Sr2HfZrO6 (Fm-3m) | MACE-MPA-0+D3(BJ) (machine-learned potential) | energy per atom referenced to the Pmna structure 45.35 meV per atom